DFT results

Compound  Symmetry  Functional  Result
Pt6Cu2In  P4_2/mnm  DFT-r2SCAN  states at the Fermi level per eV per atom of its element (Pt 5d) 0.56; states at the Fermi level per eV per atom of its element (Cu 3d) 0.17; states at the Fermi level per eV per atom of its element (In 5s) 0.095; states at the Fermi level per eV per atom of its element (In 5p) 0.14
Hf3CoTe  P21/m  DFT-r2SCAN  states at the Fermi level per eV per atom of its element (Hf 5d) 0.87; states at the Fermi level per eV per atom of its element (Co 3d) 0.68; states at the Fermi level per eV per atom of its element (Te 5s) 0.017; states at the Fermi level per eV per atom of its element (Te 5p) 0.11
La2MgRh4Sb3  P-4m2  DFT-r2SCAN  states at the Fermi level per eV per atom of its element (La 5d) 0.60; states at the Fermi level per eV per atom of its element (La 4f) 0.076; states at the Fermi level per eV per atom of its element (Rh 4d) 0.65; states at the Fermi level per eV per atom of its element (Sb 5s) 0.016; states at the Fermi level per eV per atom of its element (Sb 5p) 0.31
YNiGe2  Immm  DFT-r2SCAN  states at the Fermi level per eV per atom of its element (Y 4d) 0.48; states at the Fermi level per eV per atom of its element (Ni 3d) 0.37; states at the Fermi level per eV per atom of its element (Ge 4s) 0.035; states at the Fermi level per eV per atom of its element (Ge 4p) 0.23
Co4PdGa5  P4/mmm  DFT-r2SCAN  states at the Fermi level per eV per atom of its element (Co 3d) 0.53; states at the Fermi level per eV per atom of its element (Pd 4d) 0.23; states at the Fermi level per eV per atom of its element (Ga 4s) 0.021; states at the Fermi level per eV per atom of its element (Ga 4p) 0.15
SrRuRhGe2  I-4m2  DFT-r2SCAN  states at the Fermi level per eV per atom of its element (Sr 4d) 0.32; states at the Fermi level per eV per atom of its element (Ru 4d) 0.73; states at the Fermi level per eV per atom of its element (Rh 4d) 0.29; states at the Fermi level per eV per atom of its element (Ge 4s) 0.049; states at the Fermi level per eV per atom of its element (Ge 4p) 0.26
Ba2Mg4AuGe3  P-4m2  DFT-r2SCAN  states at the Fermi level per eV per atom of its element (Ba 5d) 0.19; states at the Fermi level per eV per atom of its element (Au 5d) 0.050; states at the Fermi level per eV per atom of its element (Ge 4s) 0.013; states at the Fermi level per eV per atom of its element (Ge 4p) 0.49
HfAuZn  P63/mmc  DFT-r2SCAN  states at the Fermi level per eV per atom of its element (Hf 5d) 0.93; states at the Fermi level per eV per atom of its element (Au 5d) 0.089; states at the Fermi level per eV per atom of its element (Zn 3d) 0.011